DFT results

1. ordered ZnS0.5Se0.5(11-20) [P3m1], slab thickness = 5.8 Å: HSE06@PBE ionization energy 6.77 eV
2. orthorhombic ZnGeN2(100), slab thickness = 8.3 Å: revPBE ionization energy 5.43 eV
3. 2H-WSSe, 2D sheet, 2-layer stack: LDA (remark: doubtful) ionization energy 4.63 eV
4. PdPtTeSeS2, 2D sheet: RPBE (remark: doubtful) ionization energy 4.74 eV
5. GaAlAs2 [Pmc21], (010) surface, 6.9 Å film: PBEsol ionization energy 5.20 eV
6. ordered Hf0.5Zr0.5O2(010) [Pc], slab thickness = 15.1 Å: BLYP ionization energy 6.92 eV
7. RbAlO2(010) [Pna2_1], slab thickness = 4.0 Å: PBE ionization energy 4.16 eV
8. NaPF6(001) [Fm-3m], slab thickness = 7.8 Å: PBEsol ionization energy 9.53 eV